We ran r²SCAN + T-matrix and Boltzmann transport on Cu on C's site in 3C-SiC in F-43m (charge +3, Cu relaxed off the site, like an interstitial beside a vacancy, no free-carrier scattering, 1e20 defects/cm³) (remark: this method missed its lab check on dopants that give free carriers; the defect's scattering is probably a little low; may not be converged in the phonon mesh) and found that its thermal conductivity (lattice part, 200 K) is 244 W/(m·K), its thermal conductivity (lattice part, 400 K) is 144 W/(m·K) and its thermal conductivity (lattice part, 600 K) is 106 W/(m·K).